tBuNH2 adsorbed on bare Co(0001) (molecular adsorption, coverage 1.19 nm⁻²) was studied in r²SCAN+rVV10, where its surface distortion energy equals 0.15 eV, its E_def(adsorbate) equals 0.05 eV, its interaction energy (E_int) of the distorted fragments, adsorbate and surface equals -1.47 eV and its dispersion component of the adsorption energy from the nonlocal correlation functional equals -0.44 eV.

Hf(NMe2)4 adsorbed on AlN(0001), with NH2 on three in four of the top Al atoms and NH3 on the rest (coverage 1.00 per nm², intact) was studied in r²SCAN+rVV10 (remark: the slab has an unscreened polarization field), where its surface distortion energy equals 0.01 eV, its E_def(adsorbate) equals 0.15 eV, its interaction energy (E_int) of the distorted fragments, adsorbate and surface equals -0.88 eV and its dispersion component of the adsorption energy from the nonlocal correlation functional equals -0.65 eV.

Within r²SCAN+rVV10, SiPh(OMe)3 adsorbed on amorphous Al2O3 with 7.2 OH per nm² (molecular adsorption, coverage 0.45 nm⁻²) (remark: one small patch, and a learned potential made the glass; the surface is metastable, as it has a lower form) is found to have a surface distortion energy of 0.62 eV, an E_def(adsorbate) of 0.28 eV, an interaction energy (E_int) of the distorted fragments, adsorbate and surface of -2.57 eV and a dispersion component of the adsorption energy from the nonlocal correlation functional of -0.71 eV.

Within r²SCAN+rVV10, EtSH adsorbed on β-Si3N4(0001) with 6.0 NH2 and 6.0 NH per nm² (molecular adsorption, coverage 0.67 nm⁻²) is found to have a surface distortion energy of 0.01 eV, an E_def(adsorbate) of 0.00 eV, an interaction energy (E_int) of the distorted fragments, adsorbate and surface of -0.44 eV and a dispersion component of the adsorption energy from the nonlocal correlation functional of -0.23 eV.

Within r²SCAN+rVV10, Hf(OtBu)4 adsorbed on TiN(111), with a full layer of O in the places of the next N (molecular adsorption, coverage 0.68 nm⁻²) (remark: an idealized termination; a bond of the surface opens) is found to have a surface distortion energy of 1.62 eV, an E_def(adsorbate) of 0.83 eV, an interaction energy (E_int) of the distorted fragments, adsorbate and surface of -3.93 eV and a dispersion component of the adsorption energy from the nonlocal correlation functional of -0.96 eV.

Within r²SCAN+rVV10, W(CO)6/α-quartz SiO2(0001) (bare, Si–O–Si-terminated) (molecular adsorption, coverage 0.70 nm⁻²) is found to have a surface distortion energy of 0.00 eV, an E_def(adsorbate) of 0.01 eV, an interaction energy (E_int) of the distorted fragments, adsorbate and surface of -0.38 eV and a dispersion component of the adsorption energy from the nonlocal correlation functional of -0.28 eV.

Within r²SCAN+rVV10, atomic F adsorbed on chlorinated rutile TiO2(110), with 2.6 terminal Cl and 2.6 bridging Cl per nm² (areal density of adsorbates: 0.87 nm⁻²) (remark: a bond of the surface opens) is found to have a surface distortion energy of 3.16 eV, an interaction energy (E_int) of the distorted fragments, adsorbate and surface of -6.52 eV, a dispersion component of the adsorption energy from the nonlocal correlation functional of -0.13 eV, a change in vibrational zero-point energy (ZPE) due to adsorption of 0.06 eV and a maximum harmonic frequency of the adsorbate of 525 cm^-1.

Within r²SCAN+rVV10, SiH3(NMe2) adsorbed on Si(110), with one H on each top Si atom (molecular adsorption, coverage 0.80 nm⁻²) is found to have a surface distortion energy of 0.00 eV, an E_def(adsorbate) of 0.01 eV, an interaction energy (E_int) of the distorted fragments, adsorbate and surface of -0.36 eV and a dispersion component of the adsorption energy from the nonlocal correlation functional of -0.24 eV.

Within r²SCAN+rVV10, HfCl4 adsorbed on hydroxylated monoclinic HfO2(001), with 7.6 bridging OH per nm² (coverage 0.95 per nm², intact) (remark: partly dissociated, with a bond stretched by over 18%) is found to have a surface distortion energy of 1.99 eV, an E_def(adsorbate) of 2.79 eV, an interaction energy (E_int) of the distorted fragments, adsorbate and surface of -7.64 eV, a dispersion component of the adsorption energy from the nonlocal correlation functional of -0.66 eV, a change in vibrational zero-point energy (ZPE) due to adsorption of 0.03 eV and a maximum harmonic frequency of the adsorbate of 371 cm^-1.

(3-aminopropyl)triethoxysilane adsorbed on Mo(110), with half a layer of O in threefold hollows (2×1) (molecular adsorption, coverage 0.55 nm⁻²) was studied in r²SCAN+rVV10, where its surface distortion energy equals 0.23 eV, its E_def(adsorbate) equals 0.20 eV, its interaction energy (E_int) of the distorted fragments, adsorbate and surface equals -2.67 eV and its dispersion component of the adsorption energy from the nonlocal correlation functional equals -0.86 eV.

Within r²SCAN+rVV10, Si2H6 adsorbed on Ge(100)-(2×1), with one Cl on each dimer atom (coverage 0.78 per nm², intact) (remark: at best metastable, as a reacted form is lower in r2SCAN+rVV10) is found to have a surface distortion energy of 0.00 eV, an E_def(adsorbate) of 0.00 eV, an interaction energy (E_int) of the distorted fragments, adsorbate and surface of -0.23 eV and a dispersion component of the adsorption energy from the nonlocal correlation functional of -0.16 eV.

Within r²SCAN+rVV10, TiF4 on the hydroxylated (-111) facet of monoclinic-phase ZrO2 bearing 4.5 bridging OH nm⁻² (molecular adsorption, coverage 0.75 nm⁻²) (remark: a bond of the surface opens) is found to have a surface distortion energy of 1.33 eV, an E_def(adsorbate) of 2.05 eV, an interaction energy (E_int) of the distorted fragments, adsorbate and surface of -6.50 eV, a dispersion component of the adsorption energy from the nonlocal correlation functional of -0.34 eV, a change in vibrational zero-point energy (ZPE) due to adsorption of 0.04 eV and a maximum harmonic frequency of the adsorbate of 701 cm^-1.